First-principles data

Au5BiS4 (P-1); r²SCAN; lattice parameter a: 4.279 Å; b-axis length: 7.665 Å; c-axis lattice parameter: 7.688 Å; ρ_calc: 9.307 g cm⁻³; mean nearest-neighbour (NN) spacing: 2.370 Å; minimum atomic pair distance r_min: 2.306 Å
In2MgP2 (P63/mmc), Si_P defect, 1-in-16 replacement; r²SCAN; lattice parameter a: 3.949 Å; c-axis lattice parameter: 16.98 Å; mean dopant–neighbour distance over the 6 closest atoms: 2.688 Å; ΔV/V (per-atom volumes): 0.460 %
SnInCu (P42/mmc); r²SCAN; lattice parameter a: 4.476 Å; c-axis lattice parameter: 6.405 Å; ρ_calc: 7.689 g cm⁻³; mean nearest-neighbour (NN) spacing: 2.752 Å; minimum atomic pair distance r_min: 2.752 Å
1T-PtSe2 (P-3m1); rVV10; lattice parameter a: 3.824 Å; c-axis lattice parameter: 5.167 Å; vs observed: a = 3.724, c = 5.062 Å (trigonal, C6)
Rb2Cu2HfTe4 (C2/m), As substituting for Te (3-fold site), 12.5% As; r²SCAN; lattice parameter a: 15.55 Å; b-axis length: 4.142 Å; c-axis lattice parameter: 8.576 Å; mean dopant–neighbour distance over the 3 closest atoms: 2.556 Å; ΔV/V (per-atom volumes): -2.454 %
Ni2CaSiAs (I4mm), P_As defect, 1-in-5 replacement; r²SCAN; lattice parameter a: 3.982 Å; c-axis lattice parameter: 9.700 Å; mean dopant–neighbour distance over the 5 closest atoms: 2.286 Å; ΔV/V (per-atom volumes): -1.264 %
Co4Rh3Ru5 (P3m1), Ni_Co defect (next to 6 Co, 3 Rh and 3 Ru), x_Ni = 6.25%; GGA-PBEsol; lattice parameter a: 2.649 Å; c-axis lattice parameter: 24.77 Å; mean dopant–neighbour distance over the 12 closest atoms: 2.600 Å; ΔV/V (per-atom volumes): 0.070 %
W2S3Te (R3m); r2SCAN+D3(BJ); lattice parameter a: 3.254 Å; c-axis lattice parameter: 38.56 Å; ρ_calc: 8.332 g cm⁻³; mean nearest-neighbour (NN) spacing: 2.464 Å; mean Te–neighbor distance (3 nearest neighbors): 2.698 Å
Al8MgSr3 (R3m); r²SCAN; lattice parameter a: 5.752 Å; c-axis lattice parameter: 28.00 Å
GaRhLa (P63/mmc); r²SCAN; lattice parameter a: 4.362 Å; c-axis lattice parameter: 8.105 Å
Ti5MnIr6 (P2/m), V substituting for Ti (next to 8 Ir and 4 Ti), 1 in 10; r²SCAN (remark: not the ground state); lattice parameter a: 4.506 Å; b-axis length: 5.861 Å; c-axis lattice parameter: 6.785 Å; mean dopant–neighbour distance over the 12 closest atoms: 2.763 Å; ΔV/V (per-atom volumes): -0.425 %
GaPt5Mg (P4/mmm), In_Ga defect, 1-in-4 replacement; r²SCAN; lattice parameter a: 3.908 Å; c-axis lattice parameter: 7.451 Å; mean dopant–neighbour distance over the 8 closest atoms: 2.671 Å; ΔV/V (per-atom volumes): 2.219 %
Bi2Te2Se (C2/m); r2SCAN+D3(BJ); lattice parameter a: 7.454 Å; b-axis length: 4.302 Å; c-axis lattice parameter: 10.58 Å; ρ_calc: 7.575 g cm⁻³; mean nearest-neighbour (NN) spacing: 3.051 Å; mean Se–neighbor distance (6 nearest neighbors): 3.096 Å; vs observed: Bi2Te2Se (kawazulite, R-3m): density 8.08 g/cm³ (calculated from X-ray cell)
BaP2O4H4 (Ccce), F substituting for O, 1 in 16; r2SCAN+D3(BJ); lattice parameter a: 6.214 Å; b-axis length: 15.33 Å; c-axis lattice parameter: 6.162 Å; avg. dopant–NN distance: 2.375 Å; ΔV/V (per-atom volumes): 1.239 %
pyrochlore calcium pyroantimonate, Bi_Sb defect, 1-in-8 replacement; r²SCAN; lattice parameter a: 10.39 Å; mean dopant–neighbour distance over the 6 closest atoms: 2.081 Å; ΔV/V (per-atom volumes): 1.495 %
Y2ScAlN4 (C2/m); r²SCAN; lattice parameter a: 10.75 Å; b-axis length: 3.251 Å; c-axis lattice parameter: 5.694 Å